First-principles data

Compound, Symmetry, Case, Functional, Remark, Result
MoNi5, "P-62m, #189", -, GGA-PBEsol, -, density of states within about 0.2 eV of the Fermi energy 1.150 states/eV per atom
Mn3Pt4In, "I4/mmm, #139", -, r²SCAN, not the ground state, density of states within about 0.2 eV of the Fermi energy 0.269 states/eV per atom; spin polarization P close to the Fermi level -10.27 %; largest single-site spin moment (m_max) 4.085 Bohr magnetons
LaIrPdSb2, "P4/nmm, #129", -1.5% axial strain in the [001] direction, r²SCAN, -, "density of states within about 0.2 eV of the Fermi energy 0.393 states/eV per atom; energy relative to the unstrained structure 1.838 meV/atom; σ (uniaxial, tension positive) -1.325 GPa"
Zr3S3Se2Te, "Cm, #8", -4.5% isotropic strain within the (001) plane, GFN1-xTB (tight binding), -, density of states within about 0.2 eV of the Fermi energy 0.889 states/eV per atom